First-principles data

At the r2SCAN+U level, FePO4 (Pc) shows a nearest neighbours (P–O) of 1.52 Å and a nearest neighbours (Fe–O) of 1.85 Å.